Within r2SCAN, a neutral vacant scandium site (13-fold site) in Ag₃RuSc₄ (space group P4/mmm, No. 123) (32-atom simulation cell, with respect to the elemental phases) is found to have a formation energy E_f of 3.36 eV.
Within HSE06, Zr₂Hf₃C₃N₂ (space group Cm, No. 8) (remark: doubtful: the k-mesh, or the interpolation on it, may be too coarse) is found to have a near-Fermi-level density of states (DOS, window half-width ≈ 0.4 eV) of 0.182 states/eV per atom.
A neutral vacant manganese site in MnCuRbTe₂ (space group Imm2, No. 44) (30 atoms per supercell) was studied in r2SCAN, where its mean radial shift ⟨Δr⟩ of the defect's first neighbours (negative if inward) equals -0.086 Å and its largest displacement of a host atom equals 0.117 Å.
Nickel on the gold site in L12 Cu₃Au (space group Pm3̄m, No. 221) (1/8 substitution) was studied in HSE06 (remark: doubtful), where its substitution energy E_sub equals 0.52 eV.
Within TASK, zirconium on the calcium site in Al₂CaO₄ (space group P2₁/m, No. 11) (1/4 substitution) is found to have a net spin magnetisation per cell of 1.997 μ_B and a maximum spin magnetic moment on a single atom of 1.266 μ_B.
Al₅NAs₄ (space group Cm, No. 8) was studied in LDA, where its electron effective mass m* equals 0.12 m0.
The (101) surface of Co2CuAl3 (space group P4/mmm) (13.4 Å film) was studied in PBEsol, where its surface energy σ equals 2.59 J/m².
Within r2SCAN, a two-dimensional structure of AgSeO₃ is found to have a near-Fermi-level density of states (DOS, window half-width ≈ 0.4 eV) of 0.441 states/eV per atom.